Calculated properties

With r²SCAN+rVV10, we obtain for a free-standing (10-10) film of 4 cation layers cut from hexagonal (P-3m1) La2O3 (orientation referred to a 3.9 Å × 3.9 Å × 6.1 Å cell, 2×1 periodic cell, after adsorption of 5 H2O per 48 Å² on each face) (remark: not checked against measurements) a mean bond length in cation layer 1 (counted from the surface, mean of both faces) of 2.526 Å and a mean bond length in cation layer 2 (counted from the surface, mean of both faces) of 2.448 Å.